| compound | symmetry | system | method | ¹⁴N nuclear quadrupole coupling constant [MHz] | net spin within the atom's Voronoi cell [electrons] |
|---|---|---|---|---|---|
| wurtzite AlN | P63mc | Hf incorporated on the Al sublattice complexed with Zr incorporated on the Al sublattice (Hf_Al–Zr_Al), charge -1, spin 1/2, about Cs symmetry, nucleus: N with 3 Al at 1.87 to 1.88 Å, 1 Hf at 2.14 Å and 1 Zr at 2.67 Å, 2.67 Å from the atom with the most spin | r²SCAN on HSE06 geometries | -1.03 | 0.056 |